Calculated properties

[r2SCAN+rVV10] amorphous Ta2O5, reaction Ta-O + CH3OH → Ta-OCH3 + H-O of one molecule with one Ta-O bond, at one 1.97 Å bond picked for a low transition state and for a low product, with the attacked Ta bonded to 6 O, and the leaving O to 2 Ta at an angle of 171° to the bond (remark: a learned potential made the glass; other bonds change too; the attacked bond doesn't fully break): zero-point correction to the transition-state energy (relative to the free gas and the empty glass) = 0.00 eV, zero-point correction to the reaction energy (from the free gas and the empty glass) = 0.11 eV
[HSE06] near-interface C_O with added F in a-SiO₂/a-InGaZnO₄ (model 2), distance from interface 1 into the amorphous InGaZnO₄: 3.7 Å (remark: one site in one model): net spin moment (charge state +1) = 0.00 μB